crystal & symmetry & case & measured & method & result \\
\hline
matlockite-type BaFI & - & - & - & DFT (PBE) & E_f -3.0 eV/atom \\
lanthanum vanadite & Pm-3m & - & LaVO3 (perovskite, Pnma): optical gap 1.0 eV (approximate value) & DFT (PBEsol) & computed VBM–CBM gap 0.0 eV \\
InAlAsSb & R3m & [0001]–[11-20] shear strain: +2.25% & - & DFT (PBEsol) & energy difference ΔE with respect to the unstrained lattice 1.048 meV/atom; shear stress component 0.526 GPa \\
In3As2Sb & Imm2 & - & - & DFT (PBEsol) & E_f -0.1 eV/atom \\
AgNiPI & R3m & - & - & PET-OMat-S (machine-learned potential) & lowest optical phonon frequency at Γ (imaginary shown as negative) 21.52 cm-1 \\
Fe6Co & C2/m & -0.8% equibiaxial strain in (001) & - & EAM (force field) & energy difference ΔE with respect to the unstrained lattice 1.774 meV/atom; ⟨σ_∥⟩ (tension positive) -3.091 GPa \\
Zr3Ti2N5 & C2/m & - & - & AM05 & computed VBM–CBM gap 0.0 eV \\
MoZrTaS6 & - & atomically thin sheet, lattice parameters set to MoZrTaSe6 values & - & r2SCAN meta-GGA & computed VBM–CBM gap 0.3 eV \\